Simulation summary

monoclinic Sc<sub>3</sub>Au<sub>2</sub>Zn<sub>4</sub> [C2/m, monoclinic]; r²SCAN+SOC; E<sub>form</sub>: -0.6 eV atom⁻¹